DFT results

Ag2SiTe3 in P21/c, (010) surface, 7.3 Å film by optB88-vdW => calculated minimum direct band gap 0.623 eV
SnAu2F8 in P-1, sheet, 1 layer by r²SCAN+D3(BJ) => calculated minimum direct band gap 2.087 eV
Tl2Se5, (010)-oriented film, with a thickness of about 12 Å by r2SCAN => calculated minimum direct band gap 0.623 eV
ordered In0.5Ga0.5S in P21/m, #11 by GW (G0W0@PBEsol) => calculated minimum direct band gap 2.231 eV